Relaxed structures from a DFT study of an O vacancy near the interface of orthorhombic HfO2(100) on amorphous SiO2

They can include metastable forms and reference structures, such as a clean host or a free molecule. Learned potentials proposed many of the starting structures, and made any amorphous part.

A periodic cell (Hf100O347Si74, charge -1, net moment 1 μB), relaxed in HSE06:
521
Lattice="11.312 11.2991 0 -11.2096 11.2991 0 0 0 25.829" pbc="T T T"
O -1.606 7.957 -0.002
O -0.085 10.211 0.034
O -1.561 19.281 0.018
O -0.037 21.52 0.049
O 2.871 6.007 0.139
O -4.495 12.377 0.139
O -6.315 7.635 0.222
O 4.929 7.655 0.209
O 6.761 12.383 0.189
O 2.923 17.307 0.164
O 0.354 6.758 0.307
O -4.014 8.837 0.258
O 7.237 8.85 0.253
O -1.932 13.197 0.265
O 9.323 13.232 0.338
O 0.393 18.074 0.32
O -8.809 10.921 0.38
O 2.459 10.921 0.388
O -6.332 15.454 0.41
O 4.895 15.434 0.453
Hf -8.807 13.135 0.946
Hf 2.453 13.143 0.939
Hf -2.134 15.42 0.939
Hf -2.176 4.123 0.993
Hf 1.102 4.962 0.98
Hf 1.135 16.266 0.959
Hf -7.705 9.298 1.09
Hf 3.548 9.295 1.092
Hf 0 8.562 1.181
Hf -4.447 10.685 1.25
Hf 0.049 19.875 1.203
Hf 4.617 5.882 1.275
Hf 6.815 10.679 1.278
Hf -5.325 14.097 1.343
Hf 4.673 17.174 1.297
Hf -3.061 7.376 1.402
Hf -0.781 11.905 1.421
Hf 5.926 14.099 1.397
Hf -3.014 18.687 1.401
Hf 10.482 11.914 1.453
O -2.499 10.705 1.74
O 8.768 10.717 1.756
O -6.982 12.908 1.777
O 4.27 12.9 1.786
O -0.344 15.003 1.835
O -0.383 3.707 1.874
O -4.699 6.178 1.884
O 1.858 8.424 1.896
O -4.656 17.498 1.865
O 1.916 19.735 1.895
O 2.024 3.386 2.437
O -5.937 10.058 2.395
O 5.314 10.053 2.403
O 1.005 12.393 2.434
O -3.534 14.626 2.396
O 2.069 14.703 2.425
O 0.954 1.094 2.46
O -1.366 7.903 2.547
O 7.732 14.622 2.459
O -2.4 5.597 2.591
O 3.202 5.564 2.635
O -7.1 7.887 2.647
O 4.159 7.874 2.638
O -2.35 16.9 2.561
O -1.322 19.211 2.559
O -0.259 10.19 2.662
O -4.738 12.316 2.706
O 6.512 12.315 2.742
O 3.277 16.875 2.673
O -0.205 21.495 2.684
O 0.725 6.125 2.942
O 0.782 17.433 2.935
O -3.773 8.637 2.983
O 7.483 8.665 2.969
O -8.232 10.688 3.025
O 3.025 10.673 3.013
O -5.912 15.307 3.015
O -1.478 1.622 3.131
O -1.431 12.925 3.088
O 5.355 15.3 3.055
Hf 0.273 2.837 3.63
Hf 2.427 7.298 3.611
Hf -6.602 11.816 3.599
Hf 4.645 11.807 3.605
Hf 0.324 14.139 3.597
Hf -4.169 16.402 3.629
Hf 2.48 18.607 3.62
Hf -4.217 5.1 3.665
Hf -2.009 9.653 3.707
Hf 9.252 9.667 3.72
Hf 3.433 4.06 4.005
Hf -0.982 6.279 4.028
Hf -5.615 8.563 3.97
Hf 5.643 8.562 3.962
Hf -9.986 10.84 3.993
Hf 1.27 10.833 3.97
Hf -3.275 13.107 3.999
Hf 7.98 13.112 4.04
Hf 3.48 15.367 4.027
Hf -0.932 17.586 4.011
O -0.944 4.227 4.534
O -5.443 6.51 4.488
O 5.815 6.507 4.463
O 1.266 8.75 4.5
O -3.176 11.057 4.519
O 8.081 11.062 4.529
O -7.703 13.271 4.464
O 3.553 13.273 4.456
O -0.891 15.532 4.493
O 1.317 20.06 4.508
O 0.53 1.289 5.043
O -1.712 8.074 5.046
O -6.197 10.326 5.018
O 5.062 10.323 5.018
O 0.58 12.585 4.999
O -3.919 14.857 5.014
O -1.663 19.384 5.049
O 2.76 5.806 5.102
O 7.336 14.865 5.075
O 2.804 17.118 5.12
O 1.689 3.54 5.212
O -2.807 5.807 5.214
O -7.317 8.063 5.248
O 3.938 8.058 5.234
O -0.566 10.333 5.235
O 1.735 14.843 5.205
O -2.76 17.111 5.184
O -5.036 12.598 5.286
O 6.226 12.601 5.317
O -0.516 21.644 5.262
O 0.2 6.514 5.723
O -4.321 8.797 5.68
O 6.938 8.799 5.663
O 2.479 11.049 5.7
O -8.787 11.057 5.723
O -2.055 13.323 5.718
O -6.537 15.557 5.705
O 4.712 15.559 5.728
O 0.237 17.823 5.715
O 9.195 13.324 5.767
Hf -2.177 4.072 6.303
Hf 4.564 6.332 6.259
Hf 0.096 8.595 6.258
Hf -4.417 10.858 6.267
Hf 6.842 10.858 6.275
Hf -8.897 13.102 6.28
Hf 2.368 13.097 6.26
Hf -2.12 15.374 6.257
Hf 4.62 17.633 6.281
Hf 0.138 19.912 6.276
Hf -3.161 7.4 6.6
Hf 3.653 9.645 6.61
Hf -7.611 9.655 6.619
Hf -0.863 11.928 6.58
Hf 10.39 11.93 6.633
Hf -5.362 14.17 6.629
Hf -3.103 18.711 6.578
Hf 1.384 5.115 6.66
Hf 5.899 14.174 6.668
Hf 1.424 16.428 6.651
O -4.846 6.209 7.115
O 1.934 8.521 7.135
O -0.288 15.266 7.129
O -4.798 17.514 7.077
O 1.982 19.832 7.13
O -0.341 3.969 7.174
O -2.598 10.788 7.157
O 8.659 10.782 7.153
O -7.075 13.033 7.18
O 4.175 13.039 7.184
O 0.856 1.154 7.625
O -1.37 7.918 7.627
O -5.85 10.213 7.65
O 5.414 10.207 7.642
O 0.911 12.428 7.56
O -3.587 14.728 7.63
O -1.329 19.241 7.629
O 3.168 5.654 7.679
O 7.674 14.732 7.718
O 3.211 16.958 7.692
O -2.499 5.667 7.832
O 4.288 7.945 7.83
O -6.98 7.957 7.841
O -0.242 10.172 7.787
O -2.442 16.977 7.8
O -0.2 21.493 7.834
O 2.033 3.387 7.901
O -4.69 12.449 7.906
O 6.555 12.47 7.94
O 2.055 14.691 7.902
O 0.798 6.226 8.349
O -3.74 8.532 8.326
O 7.514 8.515 8.304
O -1.427 13.047 8.348
O 0.835 17.562 8.329
O -1.506 1.736 8.419
O -8.183 10.79 8.382
O 3.092 10.777 8.359
O -5.953 15.246 8.406
O 5.305 15.253 8.422
Hf 0.217 2.877 8.935
Hf -4.321 5.2 8.912
Hf 2.535 7.39 8.876
Hf -2.032 9.678 8.853
Hf 9.187 9.71 8.886
Hf 4.799 11.936 8.948
Hf -6.467 11.955 8.946
Hf 0.259 14.177 8.902
Hf -4.27 16.522 8.851
Hf 2.561 18.731 8.87
Hf 1.243 10.77 9.132
Hf -1.054 6.368 9.19
Hf -10.027 10.822 9.199
Hf -1.019 17.707 9.164
Hf -5.571 8.689 9.286
Hf 5.7 8.671 9.281
Hf -3.256 13.196 9.254
Hf 7.972 13.204 9.341
Hf 3.482 15.345 9.337
Hf 3.458 4.012 9.356
O 1.232 8.714 9.643
O -5.56 6.599 9.68
O 5.703 6.575 9.689
O -0.895 15.647 9.747
O 1.256 20.05 9.65
O -0.988 4.311 9.824
O -2.933 11.207 9.932
O 8.158 11.196 9.866
O -7.659 13.274 9.991
O 3.594 13.269 9.968
O 0.695 12.52 10.063
O 0.591 1.257 10.18
O -1.668 8.107 10.214
O 5.162 10.43 10.24
O -3.871 14.99 10.216
O 2.78 17.14 10.245
O -1.628 19.438 10.227
O 2.777 5.792 10.271
O -0.553 10.309 10.331
O -6.117 10.453 10.251
O -2.86 5.938 10.392
O 7.341 14.997 10.401
O -2.815 17.256 10.377
O -0.558 21.666 10.378
O 1.581 3.55 10.513
O -7.375 8.204 10.496
O 3.881 8.171 10.495
O -4.944 12.723 10.524
O 6.215 12.754 10.594
O 1.669 14.838 10.588
O 7.036 8.923 10.895
O -4.247 8.954 10.937
O 0.068 6.491 11.012
O -2.024 13.504 11.04
O 4.694 15.629 11.033
O 0.079 17.847 11.004
O -2.134 2.182 11.137
O -9.056 10.842 11.113
O 2.272 10.838 11.069
O -6.476 15.617 11.12
Hf 0.15 8.598 11.419
Hf -2.161 15.553 11.435
Hf 4.493 17.738 11.423
Hf 0.198 19.945 11.434
Hf -2.221 4.239 11.496
Hf 4.454 6.415 11.462
Hf 2.229 12.855 11.466
Hf -4.529 10.944 11.634
Hf 6.765 10.922 11.639
Hf -1.245 11.708 11.613
Hf -9.038 12.963 11.577
Hf 10.144 11.769 11.736
Hf -3.045 7.53 11.816
Hf 1.308 16.558 11.83
Hf -2.996 18.823 11.825
Hf 1.302 5.169 11.87
Hf -5.039 14.421 11.943
O -4.898 6.379 12.135
Hf 5.945 14.352 12.056
O 6.344 6.493 12.197
O 1.837 8.264 12.294
Hf 3.35 9.525 12.32
Hf -7.924 9.607 12.342
O 1.908 19.578 12.28
O 8.5 11.101 12.511
O -0.381 15.295 12.482
O -0.455 3.929 12.579
O -2.827 11.164 12.574
O 0.345 12.786 12.562
O 0.368 1.53 12.736
O 3.078 17.114 12.816
O 2.464 3.297 12.917
O 3.053 5.864 12.884
O -1.385 8.158 12.859
O -0.31 10.294 12.899
O -7.775 12.082 12.926
O 3.52 12.275 12.917
O -1.321 19.383 12.894
O -2.503 5.793 12.968
O -5.221 12.701 13.026
O -2.678 16.9 12.998
O -0.24 21.54 12.951
O -6.647 7.768 13.142
O 4.579 7.878 13.116
O -5.975 10.377 13.105
O 5.201 10.39 13.059
O 6.158 12.591 13.093
O 1.947 14.583 13.22
O 7.482 15.11 13.188
O 7.293 8.451 13.434
Si 0.338 14.168 13.371
Si -5.173 7.246 13.546
O -3.96 8.257 13.524
O 4.572 14.69 13.542
Si 6.073 7.453 13.555
Si 0.033 2.835 13.702
O 0.793 5.845 13.721
Si -6.399 11.84 13.736
Si 4.861 11.845 13.736
O -4.574 15.262 13.713
O 0.871 17.15 13.745
Si -0.945 9.265 13.986
Si -0.89 20.497 14.024
Si -3.492 5.155 14.104
O -8.532 9.838 14.223
O 2.725 9.845 14.203
Si -3.717 16.515 14.241
Si 2.254 6.087 14.331
Si 3.206 14.795 14.344
Si 2.344 17.415 14.303
Si 2.082 3.363 14.531
O -4.818 6.014 14.583
O -1.105 2.267 14.712
O -4.808 17.674 14.724
O 0.316 8.703 14.809
O -0.211 13.971 14.826
O 0.377 19.946 14.841
O -2.081 9.622 15.086
O 9.193 9.569 15.125
O 2.94 16.164 15.147
O 2.599 4.753 15.2
O 2.533 7.395 15.213
Si 1.887 8.892 15.177
O 2.611 18.708 15.209
Si 1.941 20.188 15.195
O -6.429 12.087 15.348
O 4.814 12 15.365
O 2.864 13.626 15.42
O -2.627 4.982 15.455
O -8.518 13.508 15.471
O -2.751 16.331 15.533
O 0.157 0.221 15.942
O 0.404 11.593 15.963
Si -0.664 1.594 16.126
Si -0.213 13.063 16.158
Si 4.108 13.128 16.317
Si -7.183 13.188 16.298
O -1.846 7.375 16.392
O -1.782 18.635 16.446
O -1.775 12.875 16.527
O -6.298 14.545 16.492
O 5.017 14.482 16.473
Si -2.115 8.965 16.579
Si -2.047 20.221 16.624
Si -1.944 5.798 16.68
O 1.779 9.502 16.698
Si -1.924 17.057 16.712
O 1.832 20.837 16.696
O 9.264 12.566 16.873
O 0.233 2.627 17.015
O -0.54 5.075 17.025
O -0.527 16.269 16.96
Si 0.545 10.452 17.127
Si 0.568 21.742 17.132
O -3.825 14.342 17.228
O 0.552 13.926 17.289
O 7.428 14.399 17.319
O -3.536 9.172 17.389
O 7.731 9.163 17.406
O -0.872 9.665 17.367
O -0.798 20.89 17.426
Si -5.259 14.907 17.676
Si 5.966 14.949 17.689
O -7.556 12.709 17.817
O 3.686 12.688 17.826
Si -2.612 13.458 17.774
Si -0.325 3.791 18
Si 8.537 13.465 17.991
O -2.726 5.59 18.059
Si -0.244 15.107 18.063
O -5.151 16.471 18.104
O 6.043 16.528 18.062
O -2.602 16.868 18.155
O -10.378 11.307 18.461
O 0.855 11.279 18.488
O -3.208 12.227 18.616
O -1.589 14.38 18.636
O -1.655 3.125 18.67
Si -4.023 5.832 18.944
Si -4.246 8.924 18.855
Si 7.006 8.908 18.859
O 7.812 12.439 18.988
O -5.706 14.083 18.992
O 5.451 14.17 18.998
Si -3.931 17.106 18.994
O 5.389 9.053 19.13
O 0.64 4.227 19.21
O -5.86 9.051 19.15
O -4.006 7.395 19.264
O 7.236 7.38 19.266
Si -6.987 13.153 19.28
Si 4.218 13.184 19.294
O 0.614 15.657 19.288
O 1.171 6.819 19.603
O 1.237 18.217 19.653
O -3.537 9.946 19.884
O 7.711 9.93 19.894
Si 0.281 10.886 19.945
O 9.972 11.276 19.858
Si -2.834 11.393 19.938
Si 0.318 22.263 19.915
O 0.482 9.302 20.013
Si 8.401 11.372 20.044
O -1.262 11.231 20.064
O -6.51 11.849 20.084
O 4.75 11.908 20.105
O 0.551 20.694 20.085
O -3.912 5.046 20.341
Si 1.091 5.344 20.273
O 3.008 8.626 20.325
O -7.948 13.94 20.342
O 3.227 13.956 20.338
Si 1.148 16.745 20.32
O -8.229 8.694 20.37
O -3.812 16.371 20.418
Si 1.468 8.147 20.488
Si 4.606 8.763 20.543
Si 1.541 19.537 20.544
Si -6.625 8.771 20.575
O 2.567 5.053 20.826
O 2.637 16.408 20.818
O 1.014 11.677 21.127
O -10.364 11.798 21.131
O -3.302 12.236 21.208
O 5.052 15.599 21.225
O -6.193 15.673 21.185
O -6.105 7.43 21.326
O 5.155 7.447 21.311
Si 3.513 3.89 21.377
Si 3.52 15.197 21.377
O 8.137 11.991 21.486
O 0.149 5.425 21.601
O 4.933 9.919 21.632
Si 6.57 15.869 21.637
O 0.22 16.811 21.649
O -6.27 9.914 21.669
Si -6.581 11.486 21.662
Si 4.698 11.501 21.673
Si -4.697 15.929 21.686
O 0.998 7.854 22.012
O 7.259 14.501 22.134
O 1.086 19.235 22.07
O -8.029 11.753 22.264
O 3.288 11.816 22.331
O -4.068 14.572 22.266
Si 7.288 12.926 22.45
Si -4.038 12.975 22.401
Si 1.709 11.946 22.54
Si -9.59 11.98 22.525
O 5.795 12.324 22.525
O -5.525 12.359 22.518
O -4.795 5.727 22.777
Si 0.42 6.535 22.768
O -4.769 17.085 22.819
Si 0.491 17.915 22.81
Si -5.811 6.994 22.861
Si 5.423 7.048 22.859
O 3.307 3.668 22.974
O 3.276 14.987 22.967
O 1.337 2.146 23.148
O 1.353 13.405 23.142
O -0.925 6.681 23.646
O 4.045 6.723 23.614
O -10.044 10.893 23.649
O 4.133 17.967 23.637
O -5.089 8.182 23.721
O 6.138 8.247 23.709
O 1.262 10.85 23.654
O -3.165 12.701 23.741
O -0.866 18.063 23.665
O 1.596 6.194 23.808
O 8.113 12.777 23.828
O 1.659 17.527 23.836
Si 2.476 2.849 24.108
Si 2.478 14.14 24.097
Si 2.783 6.955 24.631
Si 2.872 18.248 24.649
O -7.921 13.035 24.924
O 3.319 13.049 24.915
O 2.719 19.774 25.148
O 2.617 8.474 25.151
Si -5.387 8.661 25.22
Si 5.86 8.692 25.22
Si -10.116 11.069 25.237
Si 1.161 11.051 25.236
Si -3.306 13.218 25.239
Si -1.109 6.408 25.251
Si 7.945 13.25 25.322
Si -1.066 17.74 25.254
O 1.869 3.571 25.486
O -0.62 4.771 25.538
O 1.882 14.872 25.47
O -0.576 16.097 25.504
O -6.053 10.087 25.605
O 5.196 10.111 25.625
O -3.789 14.716 25.599
O 0.641 12.515 25.747
O 7.447 14.74 25.682
O 0.581 1.23 25.766
O -2.654 5.875 25.815
O -2.612 17.195 25.797
